- Ga2CuAuO4 (P-6m2): r2SCAN unit-cell parameter a 2.986 Å, c-axis length 11.88 Å, density 8.402 g/cm^3, average nearest-neighbor distance ⟨dNN⟩ 1.949 Å, shortest interatomic distance 1.849 Å